Computed values

With RPBE//r2SCAN+rVV10, we obtain for the removal of one surface atom as Pt(g) on initially bare Pt(111), after adsorbing 1.2 O per nm² (0.80 nm² cell) (remark: not checked against measurements; an upper bound; r2SCAN+rVV10's magnetism here may be an artefact) a ΔE_removal at the most favorable site found, with any ligands drawn from the surface of 5.59 eV.
Calculations on polar orthorhombic (Pca21) Hf0.5Zr0.5O2 with Pb on 6.25% of the cation sites and compensating vacancies on 3.12% of the O sites (stress-free, one quasi-random Hf15Zr15Pb2O62 cell, single domain, axis 1 the long one and 3 along the polarization as counted from fluorite) with GGA-PBEsol (remark: not checked against measurements) yield an elastic constant C44 of 80 GPa, an elastic constant C55 of 78 GPa and an elastic constant C66 of 103 GPa.
With r2SCAN + Landauer transport, we obtain for fcc Rh Σ5 (210)[001] symmetric tilt grain boundary with Ru segregant (on Rh sites, solute coverage 1.24 atoms/nm²) (remark: this method missed its lab check on pure metals' clean boundaries; may not be converged) an excess specific resistance relative to the clean boundary of 0.026 fΩ m², an ASR (area-specific resistance) of 0.334 fΩ m², a mean electron reflectivity of 44.1 % and an area-normalized Landauer conductance of 1.318 ×10¹⁵ S/m².
Calculations on H out-diffusion at Al-terminated Al3Ta(110) (the most weakly bound atom of an adsorbed layer of 10.0 H atoms/nm² (7 per cell), with the others left on the surface, from its most stable site up to 2.15 Å deep to that on the surface, no tunneling) with RPBE + harmonic transition-state theory on rescaled rev-vdW-DF2 geometries and vibrations (remark: not checked against measurements) yield a log₁₀(k/s⁻¹) at 200 °C of 10.8, a log₁₀(k/s⁻¹) at 300 °C of 11.2 and a log₁₀(k/s⁻¹) at 400 °C of 11.5.
Calculations on gaseous AlCl(OSiH3)⁻ (anion of: chloro(siloxo)aluminium) with ωB97M-V//ωB97X-D3(BJ) yield a multiplicity of the most stable spin state of 1.
Calculations on the reaction [C2H6N]* + HfCl4 → Cl* + [C2H6N]HfCl3* at a full inhibitor layer of (dimethylamino)trimethylsilane (bound by SiMe3(NMe2) → SiC3H9* + C2H6N*; 0.8 per nm²) on pristine amorphous HfO2 (1.19 nm² slab cell, gas phase at 10 Pa) with transition-state theory on HSE06-D3(BJ)//r2SCAN+rVV10 (remark: not checked against measurements; a higher saddle may lie on the way; an upper limit; one patch of a glass that a learned potential made; with estimated vibrations) yield a log10 of the probability of reaction per gas-surface collision at 250 °C of 0.0.
With ωB97M-V//ωB97X-D3(BJ), we obtain for the gas-phase ion-pair formation e⁻ + RhCp(CO)(SMe2) → Rh(CO)(SMe2)⁺ + Cp⁻ + e⁻ (remark: not checked against measurements; a ground state's spin is unsure) a minimum energy thermochemically required for the reaction at 0 K of 8.24 eV.
Calculations on a C atom (bonded to 3 H and C) of intact adsorbed BuSH on Mo(110), with half a layer of O in threefold hollows (2×1) (coverage 0.89 per nm²) with PBEsol ΔSCF on r2SCAN+rVV10 geometries (remark: not checked against measurements; at best metastable, as a reacted form is lower; the hole is probably overscreened in this small cell) yield a core-level C 1s binding-energy shift (relative to C bonded to 3 H and C in gaseous BuSH, after adding the adsorbate-free surface's work function) of -0.97 eV.
With r2SCAN+rVV10//rev-vdW-DF2, we obtain for the elementary step CH3N(CH)CH2* → CH3N(C)CH2* + H* on the Ni-terminated (100) surface of δ-Ni2Si (axes b < a < c) (remark: not checked against measurements) a reaction energy with each species adsorbed separately of 0.64 eV.
With r2SCAN + transition-state theory with a kT/h prefactor, we obtain for regular network O atom close to the interface of amorphous Al2O3 on amorphous In3GaZn2O8 (1.4 Å into the amorphous In3GaZn2O8 from interface 2, total charge +1, reaction: O-H → H on another O, sought towards the channel's middle) (remark: one path at one site in one model; not checked against measurements) a log10 of the forward rate constant (s⁻¹) from the ZPE-corrected barrier at 125 °C of 10.9, a log10 of the forward rate constant (s⁻¹) from the ZPE-corrected barrier at 400 °C of 12.0, a log10 of the ZPE-corrected reverse rate constant in s⁻¹ at 125 °C of 3.9 and a log10 of the ZPE-corrected reverse rate constant in s⁻¹ at 400 °C of 7.8.
Calculations on complex of one oxygen vacancy and 2 hydrogen atoms near the a-HfO2/a-SiO2 interface (depth in a-HfO2 = 0.3 Å, relative to interface 1) with HSE (remark: one site in one model; this method missed its lab check) yield a 177Hf isotropic hyperfine interaction at the main spin-bearing atom, charge state -1 of 66.3 MHz.
With PBEsol ΔSCF on r2SCAN geometries, we obtain for a C(i)-As(Si) pair in diamond cubic elemental silicon [Fd-3m, No. 227] (charge +1, atom: Si with 1 C at 1.78 Å, 2 Si at 2.32 to 2.45 Å and 1 As at 2.40 Å, 1.8 Å from the defect) (remark: such values missed their lab check; one k-point can split like atoms by about 0.3 eV; the frozen core may make Si's shifts 10 to 20% too large) a Si 2p core-level binding energy shift from the defect-free crystal of 0.81 eV.
Calculations on the reaction B-C + HF → B-F + H-C of one molecule with one B-C bond in SiBCN (amorphous, 8 at% H, model formula Si28B24N54C8H10) (via the lowest-energy TS located among the bonds studied) with r2SCAN+rVV10 (remark: barely checked against measurements; the glass is a bond-switching model; this glass's gap and easiest reactions may be those of defects; probably about 0.2 eV too low, to judge by coupled cluster on molecules; the molecule may have easier ways to react) yield an activation energy E_a from the lowest-energy pre-reaction state at the bond of 0.87 eV.
With RPBE//r2SCAN+rVV10, we obtain for the reaction C11H19O2* + H2O → Hthd + OH* at a full inhibitor layer of 2,2,6,6-tetramethyl-3,5-heptanedione (enol) (bound by Hthd → C11H19O2* + ½ H2; 1.3 per nm²) on clean (111) surface of copper (lateral cell area: 1.48 nm²) (remark: r2SCAN+rVV10 missed its lab check on layers' densities and losses; includes a rearrangement of the surface) an activation energy from the adsorbed state of 0.04 eV.
With r2SCAN+rVV10, we obtain for a freestanding ZrO2 membrane with (101) faces and 7 cation layers, derived from the centrosymmetric Pbcn polymorph (clean slab, indexed to a 5.0 × 5.6 × 5.2 Å bulk cell) (remark: not checked against measurements; the Pbcn crystal isn't quite a minimum) an effective coordination number (ECN) in cation layer 1, counting from the face with higher E_vac of 5.1, an effective coordination number (ECN) in cation layer 2, counting from the face with higher E_vac of 5.5, an effective coordination number (ECN) in cation layer 3, counting from the face with higher E_vac of 5.7, an effective coordination number (ECN) in cation layer 4, counting from the face with higher E_vac of 5.7, an effective coordination number (ECN) in cation layer 5, counting from the face with higher E_vac of 5.7 and an effective coordination number (ECN) in cation layer 6, counting from the face with higher E_vac of 5.9.
Calculations on an isolated pair of neutral Kr and Rb atoms (lowest electronic state found, head-on collision, by centre-of-mass energy) with scalar-relativistic CCSD(T) (remark: not checked against measurements) yield a closest-approach distance at 1 eV of 2.655 Å, a closest-approach distance at 3 eV of 2.320 Å, a closest-approach distance at 10 eV of 1.941 Å, a closest-approach distance at 30 eV of 1.580 Å, a closest-approach distance at 100 eV of 1.189 Å and a closest-approach distance at 300 eV of 0.886 Å.
Calculations on Hf(C) in 4H-carborundum (2b site, 4 Si neighbours, mean distance 1.88 Å, μ_i = μ_i(elemental phase)) with r2SCAN with HSE06 band edges (remark: not converged with the cell's size; not checked against measurements) yield a formation energy ΔE_f with the Fermi level at the center of the bandgap of 8.66 eV and a defect charge state q (E_F at midgap) of 2 e.
With HSE, we obtain for an O-vacancy defect with NH added, near the a-SiO2/a-InGaZnO4 heterointerface (depth in a-SiO2 = 5.6 Å, relative to interface 1) (remark: one site in one model) a total spin magnetization in charge state +1 of 1 μB and a Hirshfeld spin on the main spin-bearing atom, N, q = +1 of 0.81 μB.
With r2SCAN+rVV10, we obtain for one Ar atom in a-Nb2O5 (most favorable site in one cell, center to nearest glass atom 2.72 Å before insertion, shortest contact after insertion 2.87 Å for Ar–O, no thermal motion) (remark: a learned potential made the glass) a Bader atomic charge Q(Ar) of -0.01 e, a displacement of the most displaced atom of the amorphous host of 0.24 Å and a host strain energy of 0.10 eV.
Calculations on CH3 adsorbed on Al-terminated θ-CuAl2(001) precovered with 8.2 CH3 per nm² (simulation cell of 1.46 nm² in the surface plane) with rev-vdW-DF2 (remark: the surface itself rearranges; the layer rearranges into a higher form than its reference, and a lower one may exist) yield a net adsorbate charge (Bader partitioning of the electron density) of -0.67 e, an adsorption-induced work function change of 0.04 eV and a highest adsorbate normal-mode frequency (harmonic approximation) of 3076 1/cm.
With ωB97M-V//ωB97X-D3(BJ), we obtain for gaseous SnCl2(OH)2 (name: dichlorodihydroxotin) a contribution of oxygen 2p atomic orbitals to the molecular orbital that loses an electron on vertical ionization of 79 %, a contribution of chlorine 3p atomic orbitals to the molecular orbital that loses an electron on vertical ionization of 19 % and an rms radius of the hole orbital for vertical ionization of 2.1 Å.
Calculations on wurtzite GaN co-doped with Ca (16.7% of cation sites) and Hf (16.7% of cation sites) ((0001) thin film under -2% biaxial strain, one quasirandom Ga32Ca8Hf8N48 supercell) with r2SCAN+rVV10 yield an effective number of nearest neighbors of N of 3.6 and an average first-shell bond length of N of 1.980 Å.
With r²SCAN, we obtain for P substituting for Sc at the Al3Sc(111)/N-terminated WC-type TaN(0001) coincidence interface (A = 0.87 nm² per solute, coincidence lattice of 1:4 surface meshes, azimuthal rotation 0°, TaN strained by -1.6% and -1.6%) (remark: not checked against measurements; an idealized interface, with no sites tried inside the TaN) a ΔE_seg for the lowest-energy segregation site, bulk Al3Sc substitutional reference (negative = attractive) of -0.70 eV.
Calculations on a Ga atom (bonded to 4 O; 3.97 Å from the defect) at interstitial H (charge +1; as a hydroxyl; nearest metals Zn at 2.5 Å, Ga at 2.5 Å, In at 2.6 Å, Zn at 2.6 Å and In at 2.9 Å) in amorphous InGaZnO4 with LAK on r2SCAN geometries (remark: such values missed their lab check; a learned potential made the glass; includes a lasting rearrangement of the glass) yield a C_Q(⁷¹Ga) of -18.6 MHz.